Calculated properties

strontium rhenium oxide (Sr2ReO5) (C2/m) by r²SCAN → mass that the first step takes up as CO2 4.0 %